C3H4N4 (P-1) | r2SCAN+rVV10 | H–N nearest-neighbor distance 1.02 Å | C–H nearest-neighbor distance 1.08 Å | C–N nearest-neighbor distance 1.32 Å | nearest-neighbour spacing d(N–N) 1.32 Å
Au2Bi2Sr (I4/mmm, #139) | r2SCAN+rVV10 | mean Bader atomic volume of strontium 21.3 Å³ | mean Bader atomic volume of gold 29.1 Å³ | mean Bader atomic volume of bismuth 29.2 Å³
Ba2Ga7Sn (P-4m2, #115) | DFT (r2SCAN) | rigidity modulus 31.6 GPa | E 78.7 GPa | Poisson coefficient 0.25 | mass per unit volume 6.21 g/cm^3 | bulk modulus −V(∂P/∂V) 51.5 GPa | elastic anisotropy (universal index) 1.1
Rb2TiTeO6 (R3) | hybrid DFT (HSE06) | calculated VBM–CBM gap 3.9 eV
Au6InY2 (C2/m, #12) | DFT (r2SCAN) | spectral extent of optical hyperbolicity 0.00 eV | average imaginary part of the interband relative permittivity (800–2500 nm) 42
CaAg5Al2 (Immm) | DFT (r2SCAN) | rigidity modulus 22.0 GPa | E 60.0 GPa | Poisson coefficient 0.36 | mass per unit volume 6.70 g/cm^3 | bulk modulus −V(∂P/∂V) 69.4 GPa | elastic anisotropy (universal index) 1.0
Hg3CdS4 (Pmn21) | r2SCAN+rVV10 | energy offset between the first and second valence bands 0.00 eV
NaLaNiWO6 (P21/m) | r2SCAN+U | mass per unit volume 6.97 g/cm^3
Pt3RhZn (Cmcm, #63) | DFT (r2SCAN) | volume per atom 15 Å³/atom
Co2La2Sn (C2/c, #15) | DFT (r2SCAN) | main component V_zz of the EFG tensor at La 8.64 ×10²¹ V/m² | asymmetry parameter η of the La EFG tensor 0.74 | absolute value of the nuclear quadrupole coupling constant of lanthanum 43.0 MHz | highest nuclear quadrupole resonance frequency of lanthanum 8.68 MHz | main component V_zz of the EFG tensor at Co 1.43 ×10²¹ V/m² | asymmetry parameter η of the Co EFG tensor 0.69
PaVI6 (P-31m) | r2SCAN+U+rVV10 | mean Bader atomic volume of protactinium 22.2 Å³ | mean Bader atomic volume of vanadium 13.2 Å³ | mean Bader atomic volume of iodine 48.1 Å³
ordered W0.5Mo0.5Se2 (P-3m1, #164) | r2SCAN+rVV10 | incompressibility 51 GPa
CrP2V (Pmc21, #26) | DFT (r2SCAN) | DOS at E_F 0.068 per eV per atom
FeO4Se (Cmcm, #63) | r2SCAN+U | formation enthalpy -1.1 eV atom⁻¹
RaPb3F8 (I4/mmm) | DFT (r2SCAN) | main component V_zz of the EFG tensor at Ra 0.149 ×10²¹ V/m² | asymmetry parameter η of the Ra EFG tensor 0.00 | main component V_zz of the EFG tensor at F -2.44 ×10²¹ V/m² | asymmetry parameter η of the F EFG tensor 0.12
Ba6Pt2Zn (P-31m, #162) | DFT (r2SCAN) | logarithmic volume derivative of the magnetic moment 0.54 | bulk modulus −V(∂P/∂V) 17.8 GPa
CoI6V (C2/m, #12) | hybrid DFT (HSE06) | calculated VBM–CBM gap 0.0 eV
PbPd6Th (P4/mmm, #123) | DFT (r2SCAN) | average Bader charge of Th 1.81 e | average Bader charge of Pd -0.40 e | average Bader charge of Pb 0.59 e
AsBr2Cs5S4 (Amm2, #38) | r2SCAN+rVV10 | energy offset between the first and second valence bands 0.00 eV
ClIn5S5 (P21/m, #11) | DFT (r2SCAN) | elastic constant C11 71.5 GPa | elastic constant C12 23.0 GPa | elastic constant C13 23.1 GPa | elastic constant C22 82.4 GPa | elastic constant C23 28.4 GPa | elastic constant C33 47.0 GPa
Br2Gd2Ge (P-3m1, #164) | r2SCAN+rVV10 | energy above the convex hull 0.0 meV per atom | E_coh 4.76 eV atom⁻¹ | mass per unit volume 6.16 g/cm^3
Ba2AgAuP2 (P-6m2) | r2SCAN+rVV10 | solar absorptance of an opaque sample 63 % | visible transmittance T_vis at a film thickness of 10 nm 28 % | spectral extent of optical hyperbolicity 0.00 eV | average imaginary part of the interband relative permittivity (800–2500 nm) 4.2
K2PbS2 (P21/c, #14) | r2SCAN+rVV10 | main component V_zz of the EFG tensor at Pb -23.1 ×10²¹ V/m² | asymmetry parameter η of the Pb EFG tensor 0.44
BiBrO2Pb (Cmcm, #63) | DFT (r2SCAN) | average Bader charge of Pb 1.36 e | average Bader charge of Bi 1.85 e | average Bader charge of O -1.24 e | average Bader charge of Br -0.73 e
CaTiAs2 (R-3m) | DFT (r2SCAN) | ρ × λ (worst axis) 54.0 ×10⁻¹⁶ Ω m²
K2MnZr2Te6 (C2/m) | r2SCAN+rVV10 | Mn–Te nearest-neighbor distance 2.91 Å | Zr–Te nearest-neighbor distance 2.91 Å | K–Te nearest-neighbor distance 3.46 Å
Ca3Ni8Pd (R-3m, #166) | DFT (r2SCAN) | logarithmic volume derivative of the magnetic moment 1.25 | bulk modulus −V(∂P/∂V) 114 GPa
AuGeN2Ti4 (P-6m2, #187) | DFT (r2SCAN) | main component V_zz of the EFG tensor at Ge -20.1 ×10²¹ V/m² | asymmetry parameter η of the Ge EFG tensor 0.00 | absolute value of the nuclear quadrupole coupling constant of germanium 95.3 MHz | highest nuclear quadrupole resonance frequency of germanium 15.9 MHz | main component V_zz of the EFG tensor at N -0.14 ×10²¹ V/m² | asymmetry parameter η of the N EFG tensor 0.00
Br4Cs2I2Tc (I4/mmm, #139) | r2SCAN+rVV10 | effective mass of holes in the a–b plane 1.7 mₑ | m_h* (∥ c) 0.77 mₑ
GeP4Si2 (P-42m, #111) | DFT (r2SCAN) | ratio of bulk modulus to shear modulus 1.31 | longitudinal speed of sound 6.89 km/s | transverse acoustic velocity 4.24 km/s | average acoustic velocity 4.67 km/s | θ_Debye 519 K | κ_min 1.2 W m-1 K-1
Ra2MgPaO6 (Fm-3m) | hybrid DFT (HSE06) | calculated VBM–CBM gap 0.0 eV
orthorhombic ZnSiN2 (Pna21) | DFT (r2SCAN) | m_e* (DOS) 0.34 mₑ | CB effective density of states at 300 K 5.1e+18 per cm³ | energy of the next conduction band above the lowest one 2.01 eV | hole effective mass m_p* 1.4 mₑ | m*_DOS,h 4.1 mₑ | effective density of states at the valence band edge at 300 K 2.1e+20 per cm³